Hf3Te (Pm-3n); r2SCAN (remark: without LO-TO splitting); top zone-centre optical mode: 192 cm-1